Task: estimate the BEEF-vdW on rescaled rev-vdW-DF2 geometries result for Ga in place of one Ru atom 4.6 Å below the Ru(10-10) surface (remark: the same calculation in rev-vdW-DF2 missed its lab check on pure metals).
Answer: substitution energy (Ga taken from gaseous GaH3 minus 3/2 H2, Ru returned to solid Ru) -1.41 eV